{"formula": "α-cristobalite SiO2(101) with 4.9 single silanols per nm²", "case": "etch step (*NH)Si(CH3)3 + HF(g) → *NH2 + SiF(CH3)3(g) (HF breaking the last Si-N back bond), 1.63 nm² cell", "xc": "transition-state theory on r2SCAN+rVV10", "remark": "this method missed its lab check on barriers; a higher saddle may lie on the way; the saddle covers only a later part of the step", "log10 of the rate of crossing the barrier in s⁻¹ (from the gas at 1 Torr, per free site, 250 °C)": 3.6, "log10 of the rate of crossing the barrier in s⁻¹ (from the gas at 1 Torr, per free site, 600 °C)": 2.7, "log10 of the rate constant of crossing the barrier in s⁻¹ (from the adsorbed state, 25 °C)": 2.1, "log10 of the rate constant of crossing the barrier in s⁻¹ (from the adsorbed state, 250 °C)": 6.6, "log10 of the rate constant of crossing the barrier in s⁻¹ (from the adsorbed state, 600 °C)": 9.0}
{"formula": "substitutional Rh at a top-layer Al site of the Al-terminated Al3Ta(110) surface", "xc": "r2SCAN+rVV10 on rescaled rev-vdW-DF2 geometries", "remark": "the same calculation in rev-vdW-DF2 missed its lab check on pure metals", "substitution energy (Rh taken from solid Rh, Al returned to solid Al) [eV]": 0.14, "segregation energy (from the like site 5.3 Å deep, negative if this site is favored) [eV]": 0.19}
{"formula": "HfZrO4", "sg": "Pc", "case": "Ta on Hf's site next to interstitial H, polar orthorhombic phase, Hf and Zr in alternate (001) planes, charge +1, spin 1/2, about C1 symmetry, nucleus: Hf with 7 O at 2.08 to 2.21 Å and 1 H at 2.44 Å, 3.85 Å from the atom with the most spin", "xc": "PBEsol on HSE06 geometries", "remark": "this charge is never the stable one", "net spin on the atom (in its Voronoi cell) [electrons]": 0.007}
{"formula": "reaction Co(iPr-amd)2* → Co(CH3CH(CH3)NC(CH2)NCH(CH3)CH3)(iPr-amd)* + H* on Si-terminated CoSi2(111) precovered with 2.0 N(CH3)2 per nm²", "case": "1.49 nm² cell, iPr-amd: N,N'-diisopropylacetamidinate", "xc": "r2SCAN+rVV10//rev-vdW-DF2", "remark": "the same calculation in rev-vdW-DF2 missed its lab check on clean surfaces' barriers; may be bound too weakly, as this method favours another spin", "activation barrier from the adsorbed reactant [eV]": 1.10, "energy of the transition state relative to the gas-phase reactant [eV]": 0.12}
{"formula": "S/1H-WSe2 (one S atom, free-standing monolayer, one top-side V_Se)", "xc": "HSE06-D3(BJ) on r2SCAN+rVV10 geometries", "remark": "r2SCAN+rVV10 missed the one such barrier measured; bonds of the sheet break open; the atom probably desorbs more easily than it passes; partly strain, at r2SCAN+rVV10's lattice constant", "barrier to pass through the sheet from where it lands (from above) [eV]": 7.55, "barrier to pass through the sheet from where it lands (from below) [eV]": 2.41}
{"formula": "amorphous indium zinc oxide with an atomic In:Zn ratio of 1:5", "case": "O atom (bonded to 4 Zn; 3.16 Å from the defect) at an O vacancy holding one H (charge -1; as H on metal; the missing O was bonded to 1 In and 3 Zn; nearest metals Zn at 1.6 Å, Zn at 1.9 Å, In at 2.1 Å, Zn at 2.5 Å and Zn at 3.1 Å)", "xc": "r²SCAN", "remark": "such values missed their lab check; a learned potential made the glass; it may ionize in a larger cell; metals trap two of the electrons, and in HSE06 such forms are almost never as stable as charge +1", "quadrupole coupling C_Q of ¹⁷O [MHz]": 3.13, "field-gradient asymmetry η": 0.64}
{"formula": "hydroxylated bixbyite Y2O3(111) surface with 3.1 bridging OH groups per nm²", "case": "Cl atom (bonded to 3 Y of the surface) of reacted HfCl4 (split into Cl3Hf (on O and Y) and Cl (on Y)), coverage 0.52 × 10¹⁴ cm⁻²", "xc": "r2SCAN on r2SCAN+rVV10 geometries", "remark": "other products may be lower", "Bader charge of Cl (ground state) [e]": -0.82, "Bader charge of Cl (with the core hole, counting its charge) [e]": -0.01, "adsorbate's gain of Bader electrons with the core hole (which overstates the charge transfer)": 0.16}
{"formula": "amorphous In-Ga-Zn-O (In:Ga:Zn = 2:1:2)", "case": "Ga atom (neighbours O at 1.83, 1.94 and 1.95 Å; H at 1.55 Å; nearest metal Ga at 3.09 Å; 1.55 Å from the defect) at interstitial H (charge -1; as H on metal; nearest metals Ga at 1.6 Å, Ga at 1.9 Å, Zn at 3.1 Å, In at 3.1 Å and Ga at 3.4 Å)", "xc": "HSE06 ΔSCF on r2SCAN geometries", "remark": "not checked against measurements; a learned potential made the glass; usually not the lowest form at this charge; includes a lasting rearrangement of the glass; without the cell's charged background, about 0.2 eV higher per unit of positive charge", "core-level Ga 2p binding-energy shift (relative to its element's mean in the defect-free film) [eV]": 0.08}
{"formula": "amorphous In-Ga-Zn-O (In:Ga:Zn = 4:1:1)", "case": "In atom (bonded to 4 O; to 5 O without the defect; 3.77 Å from the defect) at an O vacancy with one H 3.2 Å away (charge -1; as H on metal; the missing O was bonded to 2 In, 1 Ga and 1 Zn; the metals nearest to the vacant site are Ga at 1.5 Å, In at 1.9 Å, In at 2.1 Å, Ga at 3.7 Å and In at 3.8 Å)", "xc": "r²SCAN", "remark": "such values missed their lab check, which had only other elements; a learned potential made the glass; it may ionize in a larger cell; metals trap two of the electrons, and in HSE06 such forms are almost never as stable as charge +1; includes a lasting rearrangement of the glass", "quadrupole coupling C_Q of ¹¹⁵In [MHz]": -425, "field-gradient asymmetry η": 0.41}
{"formula": "beta-Ga2O3 (010) (clean surface)", "case": "surface Ga atom (bonded to 3 O, and to Cl of the adsorbate; level with the adsorbate-free surface's top heavy atom) beside intact adsorbed MoO2Cl2, coverage 0.73 × 10¹⁴ cm⁻²", "xc": "r2SCAN on r2SCAN+rVV10 geometries", "remark": "the surface is metastable, as it has a lower form; at best metastable, as a reacted form is lower", "Bader charge of Ga (ground state) [e]": 1.83, "Bader charge of Ga (with the core hole, counting its charge) [e]": 2.19}
{"formula": "monolayer HfSSe on monolayer ZrS2, Se-Hf-S from the bottom, in AbC BcA stacking", "case": "stacking notation starts at the bottom, capitals mark anions, common in-plane lattice imposed on the layers", "xc": "rev-vdW-DF2", "remark": "not checked against measurements", "valence band maximum relative to the vacuum above [eV]": -5.880, "conduction band minimum relative to the vacuum above [eV]": -5.448}
{"formula": "2-atom Al cluster on the clean TiSi2 (C54) (001) surface", "case": "most favorable adsorption geometry found, cluster unreacted with the surface", "xc": "r2SCAN+rVV10", "remark": "this method missed its lab check; the thin slab distorts; the surface is metastable, as it has a lower form", "energy per atom relative to the bulk metal [eV]": 0.05, "binding energy per atom against free atoms (positive if bound) [eV]": 3.69}
{"formula": "cubic boron nitride", "case": "substitutional titanium impurity at the boron site (TiB), lowest formation energy configuration for each q", "xc": "DD-r2SCAN", "remark": "not checked against measurements", "isotropic principal value of the elastic dipole (positive if it expands the crystal) (charge 0) [eV]": 31.1}
{"formula": "clean AlAs(110)", "case": "reaction As(CH3)3(g) → As(CH3)2* + CH3* (dissociative adsorption; As(CH3)2 goes to the As atom and CH3 to the Al atom) at two bonded surface atoms (bare Al and bare As), 1.36 nm² cell", "xc": "r2SCAN+rVV10", "length of the new As-As bond in the product [Å]": 2.46, "length of the new C-Al bond in the product [Å]": 1.96}
{"formula": "rutile SnO2", "sg": "P42/mnm", "case": "As on O's site, charge +3, As relaxed off the site, like an interstitial beside a vacancy, no free-carrier scattering, 1e20 defects/cm³", "xc": "PBEsol (partly with r2SCAN force constants) + T-matrix and Boltzmann transport", "remark": "the same calculation in r2SCAN missed its lab check on dopants that give free carriers; the defect's scattering is probably a little low", "mean phonon-defect scattering rate from the force-constant change alone (1.5 THz) [ns⁻¹]": 71, "mean phonon-defect scattering rate from the force-constant change alone (2 THz) [ns⁻¹]": 110, "mean phonon-defect scattering rate from the force-constant change alone (3 THz) [ns⁻¹]": 180, "mean phonon-defect scattering rate from the force-constant change alone (4 THz) [ns⁻¹]": 180, "mean phonon-defect scattering rate from the force-constant change alone (6 THz) [ns⁻¹]": 170, "mean phonon-defect scattering rate from the force-constant change alone (8 THz) [ns⁻¹]": 200}
{"formula": "bare GaN(10-10) surface", "case": "surface Ga atom (bonded to 3 N, and to C of the adsorbate; 0.1 Å above the adsorbate-free surface's top heavy atom) beside intact adsorbed CO, coverage 1.01 × 10¹⁴ cm⁻²", "xc": "HSE06 ΔSCF on r2SCAN+rVV10 geometries", "remark": "its lab check passed, but had no case like this; its calibration, in a metal, may not carry over", "core-level Ga 2p3/2 binding energy (from the vacuum level of the adsorbate-free surface, calibrated to one measured line) [eV]": 1121.95}
{"formula": "bare (111)-oriented aluminum surface", "case": "ordered monolayer of the thiol C12H10S (R-SH → RS* + ½ H2, R = biphenyl-4-yl), 4.15 × 10¹⁴ molecules/cm², 2 per cell", "xc": "rev-vdW-DF2", "mean number of bonds to the surface [per molecule]": 2, "mean bond length from the molecule's S to the surface's Al [Å]": 2.47}
{"formula": "the aqueous oxidation of the Si-C bond of Si(OH)F2-CH3 (a cluster model of a low-k organosilicate) by HO2⁻", "case": "3 further explicit waters, etchant at 1 mol/L, multistep oxidation", "xc": "ωB97M-V/SMD//B3LYP-D4", "remark": "this method missed its lab check", "electronic energy of the reactant complex relative to the separated reactants [kJ/mol]": -79.6, "electronic energy of the first transition state relative to the separated reactants (Si-O forms) [kJ/mol]": -36.4, "electronic energy of the intermediate relative to the separated reactants (adduct) [kJ/mol]": -78.5, "electronic energy of the product complex relative to the separated reactants [kJ/mol]": -441.2}
{"formula": "an intermediate of the gas-phase ligand exchange Rh(EtCp)(CO)2 + Al(CH3)3 → Rh(CH3)(CO)2 + Al(EtCp)(CH3)2", "case": "singlet, with both the old and the new bonds", "xc": "PW6B95-D3(BJ)//ωB97X-D3(BJ)", "remark": "not checked against measurements", "enthalpy at 298 K relative to the separated reactants [kJ/mol]": 17.1}
{"formula": "gas-phase ligand exchange SiH(N(CH3)2)3 + Zn(C2H5)2 → SiH(CH2CH3)(N(CH3)2)2 + Zn(N(CH3)2)(C2H5)", "xc": "ωB97M-V//ωB97X-D3(BJ)", "remark": "not checked against measurements", "activation enthalpy at 298 K (from separated reactants, singlet path) [kJ/mol]": 81.8}
{"formula": "θ-Al2O3", "sg": "C2/m", "case": "vacancy of Al next to interstitial H, charge -1, spin 1/2, on the Al site with 4 O at a mean 1.77 Å, about Cs symmetry, nucleus: Al with 4 O at 1.73 to 1.79 Å, 3.19 Å from the atom with the most spin", "xc": "DD-PBE0 on HSE06 geometries", "remark": "the sign means little, as η is near 1", "quadrupole coupling eQVzz/h of ²⁷Al [MHz]": -5.16}
{"formula": "Hf-O bond breaking by H2O2(aq), without O-O scission, in HfO2 modeled as a Hf(OH)2F-OHf(OH)3 cluster", "case": "with 3 extra explicit water molecules and 1 M etchant, route where the new group first attaches to the metal", "xc": "ωB97M-V/SMD//B3LYP-D4", "remark": "this method missed its lab check; includes the metal's uptake of water; the metal may hold too few waters; forms with a further bridge, which can be much lower, were left out", "Gibbs energy of the reactant complex relative to the separated reactants (25 °C) [kJ/mol]": -94.8, "Gibbs energy of the first transition state relative to the separated reactants (Hf-O forms, 25 °C) [kJ/mol]": -80.5, "Gibbs energy of the first intermediate relative to the separated reactants (with the bond whole and a new group other than water on the metal, 25 °C) [kJ/mol]": -116.7, "Gibbs energy of the second transition state relative to the separated reactants (H transfer, 25 °C) [kJ/mol]": -115.5, "Gibbs energy of the second intermediate relative to the separated reactants (with the bond whole and a new group other than water on the metal, 25 °C) [kJ/mol]": -135.1, "Gibbs energy of the third transition state relative to the separated reactants (H transfer, 25 °C) [kJ/mol]": -114.5}
{"formula": "amorphous indium zinc oxide with an atomic In:Zn ratio of 1:2", "case": "O atom (bonded to 2 In and 2 Zn at 1.96 to 2.24 Å), pristine, quenched model 3", "xc": "r2SCAN with semicore states", "remark": "such values missed their lab check; a learned potential made the glass", "quadrupole coupling C_Q of ¹⁷O [MHz]": 2.73}
{"formula": "monolayer AlGaSe2Te in the α-In2Se3 structure (bottom to top: Se-Al-Te-Ga-Se)", "case": "the polar form is the one with its fourfold metal below, in a form with sixfold metals and the middle anion off-centre, on its own relaxed lattice", "xc": "r²SCAN", "remark": "not checked against measurements; the gap closes away from the polar form, so it's sensitive to the k-mesh; the polar form is unstable", "energy relative to the polar form [meV per 5-atom cell]": -107.35}
{"formula": "the reaction HCHO* → HCO* + H* on Ru(0001) precovered with 5.9 C2H5 per nm²", "case": "1.02 nm² cell", "xc": "harmonic transition-state theory on r2SCAN+rVV10//rev-vdW-DF2", "remark": "the same calculation in rev-vdW-DF2 missed its lab check on clean surfaces' barriers; any barrier to entering the layer is left out", "log10 of the reaction probability per collision from the gas (300 °C, if the layer doesn't block it)": 0.0}
{"formula": "O vacancy in amorphous In2O3 (in cells of 150 atoms)", "case": "site mean", "xc": "HISS", "remark": "a learned potential made the glass; not checked against measurements", "lowest single-hop barrier (charge +2, the vacancy moves) [eV]": 0.59}
{"formula": "beta-Si3N4 (0001) (clean surface)", "case": "C atom (in C5H5Mg; bonded to H and 2 C, and to Si of the surface; one of 2 alike) of reacted MgCp2 (split into C5H5Mg (on N and Si) and C5H5 (on Si)), coverage 0.67 × 10¹⁴ cm⁻²", "xc": "PBEsol ΔSCF on r2SCAN+rVV10 geometries", "remark": "not checked against measurements; the surface is metastable, as it has a lower form; other products may be lower", "core-level C 1s binding-energy shift (relative to C bonded to H, 2 C and Mg in gaseous MgCp2) [eV]": 0.17}
{"formula": "cubic La2O3", "sg": "Ia-3", "case": "interstitial Pd", "xc": "G0W0@r2SCAN + r2SCAN relaxation energies", "remark": "a lower state may be missing; less sure for a partly filled d or f shell; r2SCAN misplaces the host's 4f levels; an unsure finite-size correction; a charge may not be stable; the host's gap may be too narrow; not converged with the cell's size; not checked against measurements", "transition level above valence band (+4/+3) [eV]": 1.04}
{"formula": "gas-phase protolysis Ti(N(CH3)2)2Cl2 + HI → Ti(N(CH3)2)Cl2I + HN(CH3)2", "xc": "ωB97M-V//ωB97X-D3(BJ)", "Eckart tunneling factor at the highest transition state (100 °C)": 1, "Eckart tunneling factor at the highest transition state (200 °C)": 1, "Eckart tunneling factor at the highest transition state (300 °C)": 1, "Eckart tunneling factor at the highest transition state (400 °C)": 1}
{"formula": "bare (0001)-oriented cobalt surface", "case": "C atom (bonded to 3 H and N; one of 2 alike) of intact adsorbed 1,3-dimethylimidazol-2-ylidene, coverage 1.19 × 10¹⁴ cm⁻²", "xc": "r2SCAN+rVV10", "shortest bond length C-H [Å]": 1.09, "longest bond length C-H [Å]": 1.10, "bond length C-N [Å]": 1.44, "height above the adsorbate-free surface's top heavy atom [Å]": 2.8}
{"formula": "amorphous gallium zinc oxide with an atomic Ga:Zn ratio of 1:1", "case": "O atom (neighbours Ga at 1.91 Å (which has 4 O), Ga at 1.94 Å (4 O), Zn at 2.03 Å (4 O), Zn at 2.19 Å (3 O); 3.31 Å from the defect) at an O vacancy holding one H (charge 0; as H on metal; the missing O was bonded to 1 Ga and 3 Zn; nearest metals Zn at 1.7 Å, Zn at 2.0 Å, Ga at 2.2 Å, Zn at 2.7 Å and Zn at 3.0 Å)", "xc": "LAK on r2SCAN geometries", "remark": "not checked against measurements; a learned potential made the glass; it may ionize in a larger cell; this form is never the stable one in HSE06", "isotropic ¹⁷O hyperfine coupling [MHz]": -60.2, "principal ¹⁷O hyperfine value (smallest in size) [MHz]": -53.1, "principal ¹⁷O hyperfine value (middle in size) [MHz]": -53.3, "principal ¹⁷O hyperfine value (largest in size) [MHz]": -74.3}
{"formula": "water-induced In–As bond scission in aqueous InCl2(H2O)-AsH2 (a molecular model of InAs)", "case": "hydrolysis in pure H₂O, 3 explicit waters in addition to the reactants", "xc": "ωB97M-V/SMD//B3LYP-D4", "remark": "this method missed its lab check; includes the metal's uptake of water; the metal may hold too few waters", "electronic energy of the product complex relative to the separated reactants [kJ/mol]": 0.6}